{"compound": "trigonal Ta4MoSi3C8", "space_group": "No. 156", "system": "neutral v(C) (site 1 of 8), 48-atom host supercell", "method": "GGA-PBEsol", "DOS within ~0.4 eV of E_F [states/eV per atom]": 0.470}
{"compound": "hexagonal Ti4SnC2P", "space_group": "No. 187", "system": "Ta(Ti) (site 2 of 2), site fraction 1/16", "method": "r2SCAN+SOC", "DOS within ~0.4 eV of E_F [states/eV per atom]": 0.345}
{"compound": "rhombohedral CaZrP2", "space_group": "No. 166", "system": "Ti(Zr), site fraction 1/7", "method": "rev-vdW-DF2", "DOS within ~0.4 eV of E_F [states/eV per atom]": 0.186}
{"compound": "Ba2ScP2", "space_group": "C2/c", "system": "neutral Ba vacancy, 30-atom cell", "method": "BLYP", "DOS within ~0.4 eV of E_F [states/eV per atom]": 0.603}
{"compound": "monoclinic InAl2NAs2", "space_group": "No. 8", "system": "O(N), site fraction 1/6", "method": "GGA-PBEsol", "DOS within ~0.4 eV of E_F [states/eV per atom]": 0.111}
{"compound": "Mo2GaC MAX phase", "space_group": "P63/mmc", "system": "Ni substituting for Mo, 1 in 16", "method": "HISS", "DOS within ~0.4 eV of E_F [states/eV per atom]": 0.359}
{"compound": "orthorhombic Mg2Au", "space_group": "No. 62", "system": "neutral Mg(i), 24-atom host supercell", "method": "v2-sregTM", "DOS within ~0.4 eV of E_F [states/eV per atom]": 0.308}
{"compound": "orthorhombic WPt2", "space_group": "No. 71", "system": "Zr(W), site fraction 1/9", "method": "r²SCAN", "DOS within ~0.4 eV of E_F [states/eV per atom]": 0.474}
{"compound": "Mg9Si5", "space_group": "P63/m", "system": "In substituting for Mg (4-fold site), 1 in 18", "method": "HSE", "DOS within ~0.4 eV of E_F [states/eV per atom]": 0.194}
{"compound": "Ga3AlSb4", "space_group": "I222", "system": "Cd substituting for Ga (site 2 of 2), 1 in 9", "method": "AM05", "DOS within ~0.4 eV of E_F [states/eV per atom]": 0.385}
{"compound": "rhombohedral Y2InP", "space_group": "No. 166", "system": "neutral v(P), 28-atom host supercell", "method": "HSEsol", "DOS within ~0.4 eV of E_F [states/eV per atom]": 0.410}
{"compound": "Hf3Te2", "space_group": "I4/mmm", "system": "B substituting for Te, 25% B", "method": "r2SCAN+rVV10", "DOS within ~0.4 eV of E_F [states/eV per atom]": 0.466}